Simulation summary

compound & system & theory & remark & infrared intensity I⊥ (per cell, field perpendicular to the surface plane) [km/mol] \\
\hline
α-cristobalite SiO2(101) with 4.9 single silanols per nm² & band of the skeletal bend at Al bonded to C and three O (mixed with the rock of CH3 bonded to C; one mode per cell) at the reacting site after the step O-SiMe3* + [AlMe2(OiPr)]2 → O-Al2Me3(OiPr)2* + SiMe4 (earlier: SiMe3(NMe2) binds at O-H and loses NMe2 as HNMe2), 1.6 nm² cell & GGA-PBEsol & not checked against measurements; the product may have lower forms; less sure, as it couples to atoms that were held & 0.0 \\